{"formula": "a-InGaZnO (In:Ga:Zn = 2:1:2)", "case": "In atom (bonded to 6 O; 3.73 Å from the defect) at an O vacancy holding one H (charge -1; as H on metal; the missing O was bonded to 1 In, 1 Ga and 1 Zn; nearest metals Ga at 1.5 Å, Zn at 1.9 Å, In at 2.0 Å, Zn at 3.4 Å and Zn at 3.7 Å)", "xc": "r²SCAN", "remark": "not checked against measurements; a learned potential made the glass; it may ionize in a larger cell; metals trap two of the electrons, and in HSE06 such forms are almost never as stable as charge +1; without the cell's charged background, about 0.2 eV higher per unit of positive charge; with the core hole its sign may differ", "initial-state In 1s core-level shift (CLS) from the mean In binding energy in the defect-free film [eV]": -0.05, "initial-state In 1s core-level shift (CLS) from the same atom's binding energy in the pristine structure [eV]": 0.03}